Calculations on Ba₅Re₃O₁₅F (space group P6₃cm) with DFT (r2SCAN) yield a calculated least direct gap of 3.06 eV and a calculated band gap with spin-orbit coupling of 2.98 eV.

Calculations on C₁₈H₁₁IN₂O (space group P1̄) with r2SCAN+rVV10 yield a calculated least direct gap of 2.19 eV and a calculated band gap with spin-orbit coupling of 2.15 eV.

With hybrid DFT (HSE06), we obtain for MgScMoO₄ (space group Imma) a calculated least direct gap of 3.25 eV.

With hybrid DFT (HSE06), we obtain for Yb₂CoFeO₆ (space group C2/m) a calculated least direct gap of 3.39 eV.

Calculations on NaAg2SnCl8 (space group P2/m) with hybrid DFT (HSE06) yield a calculated least direct gap of 0.50 eV and a calculated band gap with spin-orbit coupling of 0.37 eV.

Calculations on CsNaHfF₆ (space group P3̄1c) with DFT (r2SCAN) yield a calculated least direct gap of 7.76 eV and a calculated band gap with spin-orbit coupling of 7.74 eV.

Calculations on CuMg2InS4 (space group I-42m) with DFT (r2SCAN) yield a calculated least direct gap of 1.53 eV.

With GW (G₀W₀@r2SCAN), we obtain for NaBN2H6 (space group P21/c) a calculated least direct gap of 7.77 eV, a quasiparticle weight at valence top of 0.81 and a quasiparticle weight at conduction bottom of 0.86.

Calculations on Cs2CdI2Cl2 (space group I4/mmm) with r2SCAN+rVV10 yield a calculated least direct gap of 2.82 eV and a calculated band gap with spin-orbit coupling of 2.53 eV.

With hybrid DFT (HSE06), we obtain for CaFe3Si2O8(OH) (space group Pnma) a calculated least direct gap of 1.60 eV.

With r2SCAN+rVV10, we obtain for K₄TlI₅ (space group I4/mmm) a calculated least direct gap of 3.00 eV and a calculated band gap with spin-orbit coupling of 2.59 eV.

With hybrid DFT (HSE06), we obtain for TlPb₂LaS₄ (space group P2/m) a calculated least direct gap of 1.21 eV, a calculated band gap with spin-orbit coupling of 0.74 eV and a calculated least direct gap with spin-orbit coupling of 0.80 eV.

With hybrid DFT (HSE06), we obtain for LiTiCl4 (space group P2/m) a calculated least direct gap of 2.94 eV.

Calculations on NaAuNpTe₃ (space group Cmcm) with hybrid DFT (HSE06) yield a calculated least direct gap of 1.15 eV.

Calculations on In₂SiS₃ (space group P1̄) with hybrid DFT (HSE06) yield a calculated least direct gap of 1.11 eV and a calculated band gap with spin-orbit coupling of 1.02 eV.

Calculations on Ho₇PtI₁₂ (space group R3̄) with r2SCAN+rVV10 (remark: 4f levels left out) yield a calculated least direct gap of 0.28 eV and a calculated band gap with spin-orbit coupling of 0.20 eV.

With hybrid DFT (HSE06), we obtain for LiBa₄Pu₃O₁₂ (space group C2/m) a calculated least direct gap of 2.69 eV.

With hybrid DFT (HSE06), we obtain for PaSeBr (space group Pmmn) a calculated least direct gap of 0.48 eV.

Calculations on Sr2InIrO6 (space group Fm-3m) with hybrid DFT (HSE06) yield a calculated least direct gap of 1.32 eV.

Calculations on Ba₂AuAs (space group R3m) with hybrid DFT (HSE06) yield a calculated least direct gap of 1.19 eV, a calculated band gap with spin-orbit coupling of 1.02 eV and a calculated least direct gap with spin-orbit coupling of 1.14 eV.

Calculations on carlfriesite (CaTe₃O₈) with hybrid DFT (HSE06) yield a calculated least direct gap of 3.76 eV, a calculated band gap with spin-orbit coupling of 3.65 eV and a calculated least direct gap with spin-orbit coupling of 3.72 eV.

Calculations on BaGa₂ZrCl₈ (space group P2/m) with r2SCAN+rVV10 yield a calculated least direct gap of 2.37 eV.

With hybrid DFT (HSE06), we obtain for Fr₂RbYbF₆ (space group Fm3̄m) a calculated least direct gap of 6.79 eV.

Calculations on KLi₆UO₆ (space group R3̄m) with r2SCAN+U yield a calculated least direct gap of 2.86 eV and a calculated band gap with spin-orbit coupling of 2.55 eV.